Computed values

At the GGA-PBEsol level, Ni5Ga3 (Cmmm, #65) (a < b setting) (remark: not checked against measurements) shows a ballistic-limit conductance per cross-sectional area, current crossing the (111) plane of 0.587 ×10¹⁵ S/m² and a mean ballistic G/A, averaged over all planes of 0.583 ×10¹⁵ S/m².

According to r²SCAN + SOC, ZrAu3 (Pmmn) (with the a axis shorter than b) (remark: not checked against measurements) has a ballistic-limit conductance per cross-sectional area, current crossing the (111) plane of 0.479 ×10¹⁵ S/m² and a mean ballistic G/A, averaged over all planes of 0.493 ×10¹⁵ S/m².

At the r²SCAN + SOC level, Hf2Pd2In (P4/mbm, #127) (remark: not checked against measurements; the lattice has imaginary phonons at 295 K in one or more functionals) shows a ballistic-limit conductance per cross-sectional area, current crossing the (001) plane of 0.700 ×10¹⁵ S/m², a ballistic-limit conductance per cross-sectional area, current crossing the (100) plane of 0.274 ×10¹⁵ S/m², a ballistic-limit conductance per cross-sectional area, current crossing the (110) plane of 0.254 ×10¹⁵ S/m², a ballistic-limit conductance per cross-sectional area, current crossing the (101) plane of 0.649 ×10¹⁵ S/m², a ballistic-limit conductance per cross-sectional area, current crossing the (111) plane of 0.612 ×10¹⁵ S/m² and a mean ballistic G/A, averaged over all planes of 0.449 ×10¹⁵ S/m².

According to r²SCAN + SOC, rock salt NbC (cell and coordinates from the r²SCAN meta-GGA) has a ballistic-limit conductance per cross-sectional area, current crossing the (001) plane of 0.920 ×10¹⁵ S/m², a ballistic-limit conductance per cross-sectional area, current crossing the (110) plane of 1.05 ×10¹⁵ S/m² and a ballistic-limit conductance per cross-sectional area, current crossing the (111) plane of 1.11 ×10¹⁵ S/m².